Crystal	Symmetry	Theory	Electronic density of states near the Fermi level (within about 0.4 eV) [states/eV per atom]	Spin polarisation in the vicinity of the Fermi level [%]
Ti4RhCo intermetallic	P4/mmm, tetragonal	HSE06	0.487	9.10